DFT results

Crystal  Symmetry  Functional  Bulk modulus [GPa]  measured
Fe$_{2}$Co$_{2}$Ni  R3m, #160  SevenNet-0 (machine-learned potential)  104  -
ordered Ge$_{0.5}$Si$_{0.5}$O$_{2}$  F$\bar{4}$3m, #216  DFT-LDA  134  -
Sr$_{2}$MnAlO$_{6}$  P4/mmm, #123  SevenNet-l3i5 (machine-learned potential)  140  -
Fe  Im-3m  DFT-LDA  255  bulk modulus = 160 GPa (bcc)